Q: What does mTASK give for a neutral Ti vacancy in Ge1 Na2 O5 Ti1 (space group P4/nmm) (supercell of 36 atoms)?
A: The net spin magnetisation per cell is 4 Bohr magnetons.

Task: estimate the HSE06 hybrid DFT result for a neutral Pt antisite on the Pd site (site 1 of 2) in Cr1 Pd6 Pt1 (space group P4/mmm) (supercell of 32 atoms) (remark: doubtful).
Answer: net spin magnetisation per cell 7.654 Bohr magnetons

Task: estimate the r2SCAN meta-GGA result for a Zr-on-vanadium substitution in Nb2 Pt1 V1 (space group P42/mmc) (site fraction 1/8) (remark: doubtful: the cells may be in different spin or electronic states, so their differences needn't come from the stated change).
Answer: net spin magnetisation per cell 4.468 Bohr magnetons

Q: What does rVV10 give for a neutral Ga antisite on the Se site (site 2 of 3) in Ga2 In4 Se3 Te3 (space group P3m1) (supercell of 36 atoms) (remark: doubtful: the moment doesn't fit the electron count, so bands are partly filled on this k-mesh)?
A: The net spin magnetisation per cell is 0.750 Bohr magnetons and the largest atomic spin magnetic moment is 0.128 Bohr magnetons.

Task: estimate the r2SCAN meta-GGA result for a H-on-O substitution (site 3 of 4) in B4 O7 Sr1 (space group Pmn21) (site fraction 1/28) (remark: doubtful: the cell isn't fully relaxed).
Answer: net spin magnetisation per cell 1 Bohr magnetons and largest atomic spin magnetic moment 0.192 Bohr magnetons

Task: estimate the DFT (PBEsol) result for a neutral Ir vacancy (site 1 of 3) in K3Ir2O6 (space group R-3) (44-atom cell).
Answer: net spin magnetisation per cell 3 Bohr magnetons

Q: What does B3PW91 give for a Cu-on-Cd substitution (next to 3 S and 1 Se) in Cd3 Mg1 S3 Se1 (space group P1) (site fraction 1/12)?
A: The net spin magnetisation per cell is 1 Bohr magnetons and the largest atomic spin magnetic moment is 0.411 Bohr magnetons.

Task: estimate the r²SCAN+D3(BJ) result for a P-on-S substitution (1-fold site) in Bi2 O1 S2 (space group P4/nmm) (doped with 5% phosphorus).
Answer: net spin magnetisation per cell 1 Bohr magnetons and largest atomic spin magnetic moment 0.491 Bohr magnetons

Task: estimate the DFT (PBEsol) result for an Al-on-Si substitution in Li2 O3 Si1 (space group Cmc21) (site fraction 1/6).
Answer: net spin magnetisation per cell 1 Bohr magnetons and largest atomic spin magnetic moment 0.227 Bohr magnetons

Task: estimate the DFT (PBEsol) result for a Fe-on-Mn substitution in stannite-type CuMn2InSe4 (space group I-42m) (site fraction 1/8).
Answer: net spin magnetisation per cell 1 Bohr magnetons and largest atomic spin magnetic moment 3.996 Bohr magnetons

Task: estimate the HSE06 hybrid DFT result for an Al-on-Fe substitution (site 1 of 2) in Fe3 O4 (space group Amm2) (site fraction 1/18).
Answer: net spin magnetisation per cell 5 Bohr magnetons

Q: What does r²SCAN+D3(BJ)-ATM give for Cd substituting for In (site 1 of 2) in ZnIn2GeO6 (space group R3) (1 in 8)?
A: The net spin magnetisation per cell is 1 Bohr magnetons and the largest atomic spin magnetic moment is 0.117 Bohr magnetons.

Task: estimate the DFT (PBEsol) result for a neutral Cd vacancy (site 3 of 5) in Cd5 Hg2 S8 Zn1 (space group Cm) (supercell of 48 atoms) (remark: doubtful: the moment doesn't fit the electron count, so bands are partly filled on this k-mesh).
Answer: net spin magnetisation per cell 0.724 Bohr magnetons and largest atomic spin magnetic moment 0.103 Bohr magnetons

Task: estimate the PBEsol+U result for a Hg-on-Ga substitution in Ga1 Mg2 N4 Sb1 (space group Pmn21) (site fraction 1/4).
Answer: net spin magnetisation per cell 0.999 Bohr magnetons and largest atomic spin magnetic moment 0.276 Bohr magnetons

Task: estimate the DFT (PBEsol) result for a P-on-O substitution (4-fold site) in Ba3 Mo1 O6 (space group C2/m) (site fraction 1/18).
Answer: net spin magnetisation per cell 1 Bohr magnetons and largest atomic spin magnetic moment 0.459 Bohr magnetons

Q: What does DFT-LDA give for a neutral Mo interstitial in Mo2S3Se (space group P-6m2) (36-atom cell) (remark: doubtful: the moment doesn't fit the electron count, so bands are partly filled on this k-mesh)?
A: The net spin magnetisation per cell is 0.574 Bohr magnetons and the largest atomic spin magnetic moment is 0.502 Bohr magnetons.